First-principles data

* Sc2MoO6 in P4_2/mnm, tetragonal, ion: H, by: interstitial, directions: 1: a search for hops corrected in HSE06 (with a learned potential, which alone relaxed some or all structures) migration barrier for interstitial H along the easiest path, by HSE06 1.162 eV